First-principles data

BaAu5 in P6/mmm
functional: DFT (r2SCAN)
a-axis resistivity at 300 K: 42 uOhm cm
electrical resistivity along the c axis at 300 K: 16 uOhm cm

Y3Si5 in Fdd2
functional: DFT (r2SCAN)
a-axis resistivity at 300 K: 93 uOhm cm
b-axis resistivity at 300 K: 52 uOhm cm
electrical resistivity along the c axis at 300 K: 110 uOhm cm